DFT results

Within rev-vdW-DF2, STaTe$_3$W (No. 156) is found to have a ΔH$_f$ of -0.32 eV/atom.
yellow-phase caesium tin iodide was studied in PBEsol, where its ΔH$_f$ equals -1.14 eV/atom.
Ga2SeS (P-3m1) was studied in PBE+D3(BJ), where its ΔH$_f$ equals -0.64 eV/atom.
Within BLYP, NbSi$_2$Ti (No. 65) is found to have a ΔH$_f$ of -0.21 eV/atom.